DFT results

Calculations on an In atom (bonded to 5 O; 3.92 Å from the defect) at an O vacancy holding one H (charge -1; as H on metal; the missing O was bonded to 2 In and 1 Ga; nearest metals Ga at 1.9 Å, In at 2.0 Å, In at 3.1 Å, Zn at 3.1 Å and In at 3.8 Å) in low-density a-InGaZnO4 model with ρ = 4.75 g·cm⁻³ with HSE06 on r2SCAN geometries (remark: such values missed their lab check, which had only other elements; a learned potential made the glass; it may ionize in a larger cell; metals trap two of the electrons, and in HSE06 such forms are almost never as stable as charge +1) yield a ¹¹⁵In NQCC (C_Q) of 213 MHz.